Within DD-PBE0 on HSE06 geometries, the Va$_{\mathrm{O}}$-Mg$_{\mathrm{Zr}}$ complex in m-ZrO$_{2}$ (charge -1, spin 1/2, on the O site with 3 Zr at a mean 2.09 Å, about C1 symmetry, nucleus: Zr with 6 O at 2.04 to 2.26 Å, with the most spin) (remark: hardly checked against measurements for such a metal; much of the isotropic part may be the PAW potential's error; the isotropic part is numerically unsure by about 3 MHz; the orbital term is left out, and may be large; the isotropic part lacks core polarization) is found to have an a$_{iso}$(⁹¹Zr) of -92.6 MHz.
Within DD-PBE0 on HSE06 geometries, Ga on Hf's site next to interstitial H in HfZrO4 in Pc (polar orthorhombic phase, Hf and Zr in alternate (001) planes, charge -1, spin 1/2, about C1 symmetry, nucleus: Zr with 7 O at 2.03 to 2.28 Å, 3.28 Å from the atom with the most spin) (remark: this charge is never the stable one; the isotropic part is numerically unsure by about 3 MHz; the isotropic part lacks core polarization) is found to have an a$_{iso}$(⁹¹Zr) of -2.82 MHz.
Within PBEsol on HSE06 geometries, the Zr$_{\mathrm{Al}}$-Zr$_{\mathrm{Al}}$ complex in w-AlN (charge +1, spin 1/2, about Cs symmetry, nucleus: Zr with 4 N at 2.04 to 2.09 Å, part of the defect and with the most spin, mean of 2 alike) (remark: hardly checked against measurements for such a metal; much of the isotropic part may be the PAW potential's error; the isotropic part is numerically unsure by about 3 MHz; the orbital term is left out, and may be large; the isotropic part lacks core polarization) is found to have an a$_{iso}$(⁹¹Zr) of -6.81 MHz.
Within PBEsol on HSE06 geometries, Zr on Hf's site next to Zr on Hf's site in monoclinic HfO2 in P21/c (charge -1, spin 1/2, about C1 symmetry, nucleus: Zr with 7 O at 2.09 to 2.30 Å, part of the defect and with the most spin) (remark: hardly checked against measurements for such a metal; much of the isotropic part may be the PAW potential's error; the isotropic part is numerically unsure by about 3 MHz; the orbital term is left out, and may be large; the isotropic part lacks core polarization) is found to have an a$_{iso}$(⁹¹Zr) of 34.1 MHz.
F on O's site next to La on Zr's site in ZrSiO4 in I41/amd (charge -1, spin 1/2, about Cs symmetry, nucleus: Zr with 7 O at 2.14 to 2.35 Å and 1 F at 2.38 Å, with the most spin) was studied in DFT-HSE06 (remark: hardly checked against measurements for such a metal; this charge is never the stable one; much of the isotropic part may be the PAW potential's error; the isotropic part is numerically unsure by about 3 MHz; the orbital term is left out, and may be large; the isotropic part lacks core polarization), where its a$_{iso}$(⁹¹Zr) equals 174 MHz.
Within r2SCAN on HSE06 geometries, the Va$_{\mathrm{O}}$-Zr$_{\mathrm{La}}$ complex in hexagonal La$_{2}$O$_{3}$ (charge 0, spin 1/2, on the O site with 4 La at a mean 2.39 Å, about Cs symmetry, nucleus: Zr with 4 O at 2.06 to 2.24 Å, part of the defect and with the most spin) (remark: hardly checked against measurements for such a metal; this charge is never the stable one; the isotropic part is numerically unsure by about 3 MHz; the isotropic part lacks core polarization; in a test radical the isotropic part was over 25% off the all-electron value) is found to have an a$_{iso}$(⁹¹Zr) of 77.7 MHz.